We ran r2SCAN meta-GGA on the (001) surface of Ag4Zn2Ga5 (C2/m, monoclinic) (12.6 Å film) and found that its surface energy σ is 0.91 J/m². We ran HSE06+D3(BJ) on Ta2W2S7Te (P1) and found that its DOS within ~0.4 eV of EF is 0.331 states/eV per atom. We ran r2SCAN meta-GGA on a neutral missing barium atom in BaPtIn5 (P4/mmm, tetragonal) (28-atom cell) and found that its average outward breathing displacement of the defect's nearest neighbours is -0.211 Å and its maximum host-atom displacement Δr_max is 0.344 Å. When ScIn2AlN4 (R3m, rhombohedral) is calculated with WC (remark: doubtful), the hole eff. mass (directional harmonic avg.) is 0.604 m0. When the (001) surface of CoPd2 (C2/m) (5.9 Å film) is calculated with HSE03 (remark: doubtful: the cells may be in different spin or electronic states, so their differences needn't come from the stated change), the net spin moment is 0.94 μ_B/atom. We ran HSE06 hybrid DFT on a (100)-oriented slab of TiPt5 (about 10 Å thick, with Ir for the outermost Pt) and found that its calculated band gap Eg is 0.00 eV. We ran AM05 on a (001)-oriented slab of Ag8Cu (about 11 Å thick ({311} on the underlying cubic axes)) and found that its workfunction is 4.07 eV. We ran r2SCAN meta-GGA on La5InSc2O12 (P1, triclinic) and found that its mixing energy relative to In3ScO6 and La3ScO6 in the R-3 structure is 23.32 meV atom⁻¹.